Computed values

Compound & Case & Functional & Remark & Result \\
\hline
amorphous indium gallium zinc oxide with an atomic ratio of In:Ga:Zn = 1:3:6 & O atom (bonded to 2 Ga and 1 Zn; 3.71 Å from the defect) at interstitial H (charge +1; as a hydroxyl; nearest metals Ga at 2.4 Å, Zn at 2.6 Å, Zn at 2.6 Å, Ga at 2.8 Å and Zn at 3.1 Å) & HSE06 on r²SCAN geometries & such values missed their lab check; a learned potential made the glass & quadrupole coupling C_Q of ¹⁷O 4.56 MHz \\
amorphous indium gallium zinc oxide with an atomic ratio of In:Ga:Zn = 2:3:1 & Zn atom (bonded to 4 O at 1.90 to 2.14 Å), non-defective cell, melt-quench realization 5 & LAK on r²SCAN geometries & such values missed their lab check; a learned potential made the glass & quadrupole coupling C_Q of ⁶⁷Zn -32.8 MHz \\
pristine copper (110) substrate & surface Cu atom (bonded to H and 7 Cu, and to Si of the adsorbate; 0.1 Å above the adsorbate-free surface's top heavy atom; one of 2 alike) beside the adsorbed product of the step SiH2Cl2 → SiH2Cl* + Cl*, adsorbed at an areal density of 0.93/nm² & r²SCAN on r²SCAN+rVV10 geometries & the product may have lower forms & Bader charge of Cu (ground state) 0.06 e; Bader charge of Cu (with the core hole, counting its charge) 0.54 e \\
Si vacancy near the interface of nitrided SiO$_{2}$ on the polar faces of 4H-SiC & 3.2 Å into the 4H-SiC from interface 1, the Si face, (0001), of 4H-SiC against nitrided SiO2, at a site bonded to 4 C, Fermi level at the VBM of 4H-SiC, against Si & HISS & one site in one model; the defect moves or rebonds away from this site; its rebonding leaves an atom further out short of a bond; not checked against measurements & formation energy (charge +2) 4.04 eV; formation energy (charge +1) 5.20 eV \\